[MACE-MPA-0 (machine-learned potential)] Cu9Cd2Ge [P4/mmm]: volume = 13.7 Å³ per atom
[r2SCAN meta-GGA] AgF2H [R-3m, rhombohedral]: volume = 13.9 Å³ per atom